Simulation summary

[r²SCAN] Ba3Mg8Ag3 (space group No. 71): mean atoms-in-molecules (AIM) charge on Ba = 1.10 e, mean atoms-in-molecules (AIM) charge on Mg = 0.49 e, mean atoms-in-molecules (AIM) charge on Ag = -2.42 e
[r²SCAN] NiIrZn (space group No. 12): mean atoms-in-molecules (AIM) charge on Ni = 0.07 e, mean atoms-in-molecules (AIM) charge on Ir = -0.53 e, mean atoms-in-molecules (AIM) charge on Zn = 0.47 e
[r²SCAN] Ca3Ge5 (space group No. 189): mean atoms-in-molecules (AIM) charge on Ca = 1.39 e, mean atoms-in-molecules (AIM) charge on Ge = -0.83 e
[r2SCAN+rVV10] CsCuTe (space group C2/m): mean atoms-in-molecules (AIM) charge on Cs = 0.75 e, mean atoms-in-molecules (AIM) charge on Cu = 0.10 e, mean atoms-in-molecules (AIM) charge on Te = -0.85 e
[r2SCAN+U] Na3Cr(CO3)(PO4) (space group No. 11): mean atoms-in-molecules (AIM) charge on Na = 0.89 e, mean atoms-in-molecules (AIM) charge on Cr = 1.51 e, mean atoms-in-molecules (AIM) charge on C = 2.34 e, mean atoms-in-molecules (AIM) charge on P = 3.86 e, mean atoms-in-molecules (AIM) charge on O = -1.48 e
[r2SCAN+rVV10] FrAu2As (space group No. 63): mean atoms-in-molecules (AIM) charge on Fr = 0.80 e, mean atoms-in-molecules (AIM) charge on Au = -0.37 e, mean atoms-in-molecules (AIM) charge on As = -0.07 e
[r²SCAN] Ca3Ni2Ge2 (space group No. 57): mean atoms-in-molecules (AIM) charge on Ca = 1.32 e, mean atoms-in-molecules (AIM) charge on Ni = -0.68 e, mean atoms-in-molecules (AIM) charge on Ge = -1.30 e
[r2SCAN+rVV10] Rb2LaPmSe4 (space group No. 10): mean atoms-in-molecules (AIM) charge on Rb = 0.79 e, mean atoms-in-molecules (AIM) charge on La = 1.86 e, mean atoms-in-molecules (AIM) charge on Pm = 1.89 e, mean atoms-in-molecules (AIM) charge on Se = -1.33 e
[r²SCAN] Y2MgIn3 (space group No. 69): mean atoms-in-molecules (AIM) charge on Y = 1.37 e, mean atoms-in-molecules (AIM) charge on Mg = 1.35 e, mean atoms-in-molecules (AIM) charge on In = -1.36 e
[r2SCAN+U] Ni3Se4O10Cl2 (space group No. 12): mean atoms-in-molecules (AIM) charge on Ni = 1.35 e, mean atoms-in-molecules (AIM) charge on Se = 2.10 e, mean atoms-in-molecules (AIM) charge on Cl = -0.62 e, mean atoms-in-molecules (AIM) charge on O = -1.12 e
[r2SCAN+rVV10] SrSn2Bi2 (space group No. 11): mean atoms-in-molecules (AIM) charge on Sr = 1.37 e, mean atoms-in-molecules (AIM) charge on Sn = -0.12 e, mean atoms-in-molecules (AIM) charge on Bi = -0.56 e
[r2SCAN+U+rVV10] Ag2Mn3Br8 (space group R-3m): mean atoms-in-molecules (AIM) charge on Ag = 0.55 e, mean atoms-in-molecules (AIM) charge on Mn = 1.35 e, mean atoms-in-molecules (AIM) charge on Br = -0.65 e
[r²SCAN] TaO2 (tantalum(IV) oxide) (space group No. 88): mean atoms-in-molecules (AIM) charge on Ta = 2.57 e, mean atoms-in-molecules (AIM) charge on O = -1.28 e
[r²SCAN] Cu5AgZn6 (space group Cmmm): mean atoms-in-molecules (AIM) charge on Cu = -0.15 e, mean atoms-in-molecules (AIM) charge on Ag = -0.34 e, mean atoms-in-molecules (AIM) charge on Zn = 0.18 e
[r2SCAN+U] Na2NiInF7 (space group No. 62): mean atoms-in-molecules (AIM) charge on Na = 0.91 e, mean atoms-in-molecules (AIM) charge on Ni = 1.50 e, mean atoms-in-molecules (AIM) charge on In = 2.20 e, mean atoms-in-molecules (AIM) charge on F = -0.79 e
[r²SCAN] Na4Sn3S8 (space group No. 15): mean atoms-in-molecules (AIM) charge on Na = 0.87 e, mean atoms-in-molecules (AIM) charge on Sn = 1.64 e, mean atoms-in-molecules (AIM) charge on S = -1.05 e
[r²SCAN] Ag5ZnGa4 (space group No. 12): mean atoms-in-molecules (AIM) charge on Ag = -0.12 e, mean atoms-in-molecules (AIM) charge on Zn = 0.15 e, mean atoms-in-molecules (AIM) charge on Ga = 0.11 e
[r2SCAN+rVV10] ordered Rb0.5Na0.5ZnSb (space group No. 164): mean atoms-in-molecules (AIM) charge on Rb = 0.75 e, mean atoms-in-molecules (AIM) charge on Na = 0.84 e, mean atoms-in-molecules (AIM) charge on Zn = 0.17 e, mean atoms-in-molecules (AIM) charge on Sb = -0.96 e
[r²SCAN] LiSmEu2O4 (space group No. 62): mean atoms-in-molecules (AIM) charge on Li = 0.87 e, mean atoms-in-molecules (AIM) charge on Sm = 2.02 e, mean atoms-in-molecules (AIM) charge on Eu = 1.53 e, mean atoms-in-molecules (AIM) charge on O = -1.49 e
[r²SCAN] LaYPd4In2 (space group No. 187): mean atoms-in-molecules (AIM) charge on La = 1.54 e, mean atoms-in-molecules (AIM) charge on Y = 1.76 e, mean atoms-in-molecules (AIM) charge on Pd = -0.95 e, mean atoms-in-molecules (AIM) charge on In = 0.25 e
[r2SCAN+rVV10] Cs2PS5 (space group P-1): mean atoms-in-molecules (AIM) charge on Cs = 0.83 e, mean atoms-in-molecules (AIM) charge on P = 1.65 e, mean atoms-in-molecules (AIM) charge on S = -0.66 e
[r2SCAN+U] Ca2Fe22O33 (space group No. 1): mean atoms-in-molecules (AIM) charge on Ca = 1.62 e, mean atoms-in-molecules (AIM) charge on Fe = 1.80 e, mean atoms-in-molecules (AIM) charge on O = -1.30 e
[r²SCAN] SrPd2SnBi (space group P4/nmm): mean atoms-in-molecules (AIM) charge on Sr = 1.43 e, mean atoms-in-molecules (AIM) charge on Pd = -0.75 e, mean atoms-in-molecules (AIM) charge on Sn = 0.19 e, mean atoms-in-molecules (AIM) charge on Bi = -0.11 e
[r²SCAN] LaPt2Si3 (space group No. 139): mean atoms-in-molecules (AIM) charge on La = 1.60 e, mean atoms-in-molecules (AIM) charge on Pt = -1.56 e, mean atoms-in-molecules (AIM) charge on Si = 0.51 e
[r²SCAN] gamma-Au5Zn8 (space group No. 217): mean atoms-in-molecules (AIM) charge on Au = -0.68 e, mean atoms-in-molecules (AIM) charge on Zn = 0.42 e
[r²SCAN] PtCrHfO6 (space group P42nm): mean atoms-in-molecules (AIM) charge on Pt = 1.73 e, mean atoms-in-molecules (AIM) charge on Cr = 2.07 e, mean atoms-in-molecules (AIM) charge on Hf = 2.74 e, mean atoms-in-molecules (AIM) charge on O = -1.09 e
[r2SCAN+rVV10] Rb2Cu2CrTe4 (space group No. 12): mean atoms-in-molecules (AIM) charge on Rb = 0.76 e, mean atoms-in-molecules (AIM) charge on Cu = 0.19 e, mean atoms-in-molecules (AIM) charge on Cr = 1.06 e, mean atoms-in-molecules (AIM) charge on Te = -0.74 e
[r²SCAN] InHf5S8 (space group No. 12): mean atoms-in-molecules (AIM) charge on In = 0.66 e, mean atoms-in-molecules (AIM) charge on Hf = 1.96 e, mean atoms-in-molecules (AIM) charge on S = -1.31 e
[r²SCAN] La5Ir2Sb (space group I4/mcm): mean atoms-in-molecules (AIM) charge on La = 1.20 e, mean atoms-in-molecules (AIM) charge on Ir = -2.09 e, mean atoms-in-molecules (AIM) charge on Sb = -1.80 e
[r2SCAN+rVV10] AgBiSnSe4 (space group No. 74): mean atoms-in-molecules (AIM) charge on Ag = 0.38 e, mean atoms-in-molecules (AIM) charge on Bi = 1.17 e, mean atoms-in-molecules (AIM) charge on Sn = 1.36 e, mean atoms-in-molecules (AIM) charge on Se = -0.73 e
[r²SCAN] BaPoO3 (space group No. 11): mean atoms-in-molecules (AIM) charge on Ba = 1.64 e, mean atoms-in-molecules (AIM) charge on Po = 2.18 e, mean atoms-in-molecules (AIM) charge on O = -1.27 e
[r²SCAN] LaYZn2Ge2 (space group P63/mmc): mean atoms-in-molecules (AIM) charge on La = 1.42 e, mean atoms-in-molecules (AIM) charge on Y = 1.70 e, mean atoms-in-molecules (AIM) charge on Zn = -0.30 e, mean atoms-in-molecules (AIM) charge on Ge = -1.26 e